Ru(CO)5* → Ru(CO)4* + CO* on Ru(0001) by RPBE//rev-vdW-DF2 (remark: it probably has a faster way to split; a reactant or product has no intact minimum) => transition-state level on the energy profile, with the gas-phase reactant as zero -2.24 eV
the reaction NH3* → NH2* + H* on Mo(110) precovered with 5.3 Cl per nm², 1.12 nm² cell by optB88-vdW//rev-vdW-DF2 (remark: the same calculation in rev-vdW-DF2 missed its lab check on clean surfaces' barriers; the layer rearranges into a higher form than its reference, and a lower one may exist; any barrier to entering the layer is left out) => transition-state level on the energy profile, with the gas-phase reactant as zero 0.08 eV